DFT results

Calculations on the ionizing collision of an electron with a free SiFBrI2 molecule producing SiFI2 + Br⁺ + 2e with r2SCAN-D4//ωB97X-D3(BJ) (remark: not checked against measurements) yield a thermodynamic energy threshold E_thr at 0 K of 15.52 eV.

With r2SCAN, we obtain for an O atom (bonded to 3 Ga; to 4 Ga without the defect; 3.00 Å from the defect) at an O vacancy (charge +2; the missing O was bonded to 2 Ga; nearest metals Ga at 2.4 Å, Ga at 2.7 Å, Ga at 3.0 Å, Ga at 3.3 Å and Ga at 3.5 Å) in amorphous-phase Ga2O3 (remark: such values missed their lab check; a learned potential made the glass) a ¹⁷O quadrupolar coupling constant C_Q of 3.93 MHz and an asymmetry parameter η of the electric field gradient tensor of 0.36.

With rev-vdW-DF2, we obtain for solid Hf(C11H19O4)2(OtBu)2 (C11H19O4 has SMILES CC(C)(C)OC(=O)C=C([O-])OC(C)(C)C) (molecular crystal, space group P-1, 4 formula units per primitive cell, hypothetical packing copied from the Zr analogue, an ordered model of a disordered crystal) (remark: this method missed its lab check on differences between like compounds; this functional's sublimation energies depend on the pseudopotentials) a sublimation energy excluding zero-point and thermal contributions of 158.5 kJ mol⁻¹, a sublimation enthalpy at 298 K from the static energy with a −2RT correction of 153.6 kJ mol⁻¹, a cohesive energy of the crystal relative to unrelaxed molecules of 166.5 kJ mol⁻¹ and an energy change on relaxing an isolated molecule from its crystal geometry of -8.0 kJ mol⁻¹.

Calculations on AlCpCl2 adsorbed on Al-terminated Al3Ta(110) with detailed balance with unit sticking on optB88-vdW//rev-vdW-DF2 (remark: the same calculation in rev-vdW-DF2 missed its lab check on binding energies) yield a log10(k_des/s⁻¹) at 200 °C of -7.6, a log10(k_des/s⁻¹) at 300 °C of -3.2 and a log10(k_des/s⁻¹) at 400 °C of -0.2.

With r2SCAN+rVV10, we obtain for the band of the rock of SiH2 bonded to two Ge (one mode per cell) at the reacting site before the step Cl* + H* → HCl(g) (with both atoms from the first of two neighbouring top atoms that aren't dimerised (SiH-Cl and SiH-H); each site atom also has an outer H) on otherwise H-covered Ge(001)-2×1, with its top layer of Si (2.6 nm² cell) (remark: not checked against measurements; this method's intensities are noisy on Si and Ge, and weak ones by twofold or more) a per-cell infrared absorption intensity for light polarized normal to the surface of 0.4 km/mol.

With PBE0-D3(BJ)//ωB97X-D3(BJ), we obtain for the gas-phase dissociative electron attachment e⁻ + AlMe2(OAc) → AlMe2 + OAc⁻ (remark: not checked against measurements) a thermodynamic energy threshold E_thr at 0 K of 2.70 eV.

With r2SCAN-D4//ωB97X-D3(BJ), we obtain for the gas-phase dissociative ionization e⁻ + MoF5(NHMe) → MoF4(NHMe) + F⁺ + 2 e⁻ (remark: not checked against measurements) a thermodynamic energy threshold E_thr at 0 K of 21.24 eV.

Calculations on wurtzite-structure AlN with 16.7% of its cation sites occupied by Gd ((0001) film at -3% biaxial strain, one quasi-random Al40Gd8N48 cell, single domain) with r2SCAN+rVV10 yield an electronic (clamped-ion) part of the piezoelectric coefficient e33 of -0.69 C/m², an e33 (internal-strain contribution) of 1.69 C/m² and an unrelaxed-ion elastic constant C33 of 455 GPa.

Calculations on ferroelectric Pca21-phase Hf0.75Zr0.25O2 with uncompensated V_O (6.25% of O sites) (stress-free, one quasi-random Hf24Zr8O60 cell, single domain, axis 1 the long one and 3 along the polarization as counted from fluorite) with r2SCAN+rVV10 (remark: not checked against measurements) yield an elastic constant C44 of 91 GPa, an elastic constant C55 of 93 GPa and an elastic constant C66 of 132 GPa.

Calculations on an Ag-for-Si substitution in β-Si3N4 (with the pure elements as reservoirs) with rev-vdW-DF2 with HSE06 band edges (remark: not converged with the cell's size; not checked against measurements) yield a formation energy for E_F in the middle of the band gap of 7.97 eV and a favored charge state for the Fermi level at the gap center of -2 e.

With LC-ωPBE-D3(BJ)/SMD//B3LYP-D4, we obtain for Si(OSiH3)2F–OSiH3 + H2O (aqueous Si–O cleavage assisted by HF, SiO2 cluster model) (3 further explicit waters, etchant at 1 mol/L, associative path) (remark: this method missed its lab check) a maximum Gibbs energy rise from the reactants or any minimum to a later transition state at 25 °C of 68.1 kJ mol⁻¹ and a log10 of the pseudo-first-order Eyring rate constant per bond in s⁻¹ at 25 °C and 1 mol/L etchant of 0.9.

Calculations on a Ga atom (bonded to 4 O at 1.81 to 1.89 Å) (the higher in coupling of 2 such) in amorphous In-Ga-Zn oxide (In:Ga:Zn = 2:2:1) (defect-free, quenched sample 6) with r2SCAN (remark: such values missed their lab check; a learned potential made the glass) yield a ⁷¹Ga quadrupole coupling constant (C_Q) of 21.3 MHz and an asymmetry parameter η of the electric field gradient tensor of 0.41.

With PBEsol, we obtain for wurtzite-structure AlN with 33.3% of its cation sites occupied by Gd ((0001) film at -2% biaxial strain, one quasi-random Al32Gd16N48 cell, uniform polarization reversal through the layered hexagonal structure) (remark: the same calculation in r2SCAN+rVV10 missed its lab check; real films switch at far lower fields) an intrinsic coercive field from the maximum slope of the switching path, forward of 39.6 MV/cm and a backward-switching intrinsic E_c, from the steepest gradient of the energy–polarization path of 38.4 MV/cm.

With r2SCAN+rVV10, we obtain for rutile TiO2 with 2 Al_Ti and 1 V_O per 16-f.u. cell (lowest arrangement found, (100) film at +1% biaxial strain, space group P1) (remark: not checked against measurements; the rutile cell can't hold a distortion that may lower it) a ΔE_strain relative to the unstrained structure of 6.3 meV per formula unit and an average in-plane stress (tensile positive) of 3.2 GPa.

With r2SCAN+rVV10, we obtain for HfCp2Me2 adsorbed on Si(100)-(2×1), with one Cl on each dimer atom (coverage 0.85 per nm², intact) (remark: at best metastable, as a reacted form is lower in r2SCAN+rVV10) a net Bader charge of the adsorbate of 0.01 e and a vacuum level shift ΔE_vac due to adsorption of 0.05 eV.

With r2SCAN on r2SCAN+rVV10 geometries, we obtain for a surface Ru atom (bonded to H and 12 Ru; 2.1 Å below the adsorbate-free surface's top heavy atom; one of 3 alike) beside reacted SiI4 (split into I3Si (on Ru) and I (on Ru)) on Ru(0001) slab with H adatoms in threefold fcc sites at full monolayer coverage (coverage 0.99 per nm²) (remark: other products may be lower) a ground-state partial charge on Ru from Bader analysis of 0.05 e and a Bader charge of Ru with the core hole (hole charge included) of -0.25 e.

With HSE06 on r2SCAN geometries, we obtain for an In atom (with a share of the trapped electrons; neighbours O at 2.10, 2.17, 2.40 and 2.64 Å; nearest metal In at 3.02 Å; 4.35 Å from the defect) at interstitial H (charge -1; as a hydroxyl; nearest metals Ga at 2.4 Å, Ga at 2.4 Å, Ga at 2.6 Å, In at 2.9 Å and In at 3.1 Å) in amorphous In-Ga-O with In:Ga = 1:1 (remark: such values missed their lab check, which had only other elements; a learned potential made the glass; it may ionize in a larger cell; metals trap two of the electrons, and in HSE06 such forms are almost never as stable as charge +1; includes a lasting rearrangement of the glass) a ¹¹⁵In C_Q of 297 MHz and an asymmetry parameter η of the electric field gradient tensor of 0.48.

Calculations on the reaction OH* + aniline → NHPh* + H2O on amorphous TiO2 with 4.1 OH/nm² (1.46 nm² cell) with r2SCAN+rVV10 (remark: one patch of a glass that a learned potential made) yield a product-state length of the newly formed Ti–N bond of 1.93 Å.

Calculations on O vacancy in amorphous In–Ga–O with a cation ratio In:Ga of 2:1 (180-atom sample no. 6) with HSE06 (remark: a learned potential made the glass; not checked against measurements; corrected for the glass's own relaxation) yield a long-range migration enthalpy E_m from the ground-state site, q = +2 of 1.64 eV.

With collision-limit rate theory on CCSD(T)//ωB97X-D3(BJ), we obtain for the metathesis reaction TaF5 + BH3 → TaHF4 + BH2F in the gas phase (remark: not checked against measurements; no saddle was found, and the real rate may be far lower) an upper-bound log₁₀[k_∞(100 °C)/(cm³ molec⁻¹ s⁻¹)] of -11.5, an upper-bound log₁₀[k_∞(200 °C)/(cm³ molec⁻¹ s⁻¹)] of -10.8, an upper-bound log₁₀[k_∞(300 °C)/(cm³ molec⁻¹ s⁻¹)] of -10.3 and an upper-bound log₁₀[k_∞(400 °C)/(cm³ molec⁻¹ s⁻¹)] of -10.0.

Calculations on the gas-phase dissociative electron attachment e⁻ + HfCpBr2 → HfCpBr⁻ + Br with r2SCAN-D4//ωB97X-D3(BJ) (remark: not checked against measurements) yield a thermodynamic energy threshold E_thr at 0 K of 4.00 eV.

Calculations on a C atom (in a molecule with no bond to the surface; bonded to H, C and 2 Co) of intact adsorbed dicobalt hexacarbonyl tert-butylacetylene on CH3-functionalized a-SiO2 with 4.1 Si-CH3 sites per nm² (coverage 0.69 per nm²) with HSE06 ΔSCF on r2SCAN+rVV10 geometries (remark: not checked against measurements; one small patch, and a learned potential made the glass) yield a core-level C 1s binding-energy shift (relative to C bonded to H, C and 2 Co in gaseous CCTBA) of -1.05 eV.

Calculations on BaCd2 [Imma] (r2SCAN structure, axes a < b < c) with r2SCAN+SOC yield a G/A (ballistic) across (001) of 0.225 ×10¹⁵ S/m², a G/A (ballistic) across (100) of 0.260 ×10¹⁵ S/m², a G/A (ballistic) across (010) of 0.216 ×10¹⁵ S/m², a G/A (ballistic) across (110) of 0.256 ×10¹⁵ S/m², a G/A (ballistic) across (101) of 0.250 ×10¹⁵ S/m² and a G/A (ballistic) across (011) of 0.231 ×10¹⁵ S/m².

With r2SCAN+rVV10 on rescaled r2SCAN geometries, we obtain for B trapped at a vacancy of Al in OsAl [Pm-3m] (B next to 8 Os and 6 Al, including the vacancy's formation, B taken from α-rhombohedral B, removed Al referred to the pure element) (remark: not checked against measurements) a solution energy without ZPE correction of 2.17 eV.